{"compound": "aqueous cleavage of the Si-N bond of Si(SiH3)(NH2)2-NHSiH3 (a cluster model of silicon-rich nitride) by H3PO4", "system": "3 additional explicit water molecules, 1 M etchant, associative mechanism", "method": "ωB97M-V/SMD//B3LYP-D4", "remark": "this method missed its lab check; no saddle was found, so a constrained structure stands in for it", "electronic energy of the first transition structure (Si–O formation accompanied by H transfer) measured from the reactants at infinite separation [kJ/mol]": -45.8, "E_el(TS4, Si–N cleavage) − E_el(separated reactants) [kJ/mol]": -95.8}